Fe2NiO24P6V3 [P1, No. 1]
functional: r2SCAN+U
3d-projected electron count per Ni site in the occupied bands: 8.2
occupied Ni 3d band centre relative to the VBM: -2.62 eV
3d-projected electron count per Fe site in the occupied bands: 6.1
occupied Fe 3d band centre relative to the VBM: -3.55 eV
3d-projected electron count per V site in the occupied bands: 2.9
occupied V 3d band centre relative to the VBM: -4.21 eV

Ga3La2SnZn4 [P-4m2, No. 115]
functional: r²SCAN
remark: metallic, and in good metals electrons carry most of the heat
Pugh ratio (K/G): 2.09
compressional wave velocity: 4.19 km/s
transverse acoustic velocity: 2.26 km/s
mean sound velocity vm: 2.53 km/s
Debye temperature: 275 K
κL,min: 0.65 W m⁻¹ K⁻¹

As3CaCu4 [P4/mmm, No. 123]
functional: r²SCAN
⟨V_Bader⟩(Ca): 13.6 Å^3
⟨V_Bader⟩(Cu): 13.7 Å^3
⟨V_Bader⟩(As): 21.7 Å^3

Li5Mn5O12 [C2/m, No. 12]
functional: r2SCAN+U shifted to the HSE06 gap
computed offset of the absorption onset above the band gap: 0.07 eV
direct absorption onset at α = 10 μm⁻¹: 2.96 eV
direct absorption coefficient at 589 nm: 0.00 per μm
η_max of an ideal 0.5 μm thick solar cell (direct transitions only): 15.7 %